DFT results

crystal	space group	system	functional	remark	density of states within about 0.2 eV of the Fermi energy [states/eV per atom]
Nb4 Ni1 P1	P4/mcc	(101) facet, 5.8 Å thin film	HSE06 hybrid DFT	-	0.773
Co1 Nb2 Rh1	P4/mmm	(110) facet, 5.9 Å thin film	HSE06 hybrid DFT	-	0.860
Hf1 Ir2 Sc1	P4/mmm	(110) facet, 8.8 Å thin film	r2SCAN+SOC	doubtful	0.603
Au2 Ba1 Mg1	-	film, in (11-20) orientation,, thickness t ≈ 14 Å (ordered-cell indices), Pd substitution at the outermost Au sites	DFT (PBEsol)	-	0.410
L12 TiPd3	Pm-3m	(311) surface, 5.8 Å film	r2SCAN meta-GGA	-	0.553
Cu1 Ga1 V2	P21/m	(001) facet, 8.3 Å thin film	r2SCAN+SOC	-	0.797
Pt5 Rh4 Zn1	P4/mmm	(110) facet, 7.7 Å thin film	r2SCAN meta-GGA	-	1.486
Cu4 Sc1 Zr3	P4/mmm	(110) facet, 9.1 Å thin film	optB88-vdW	-	1.048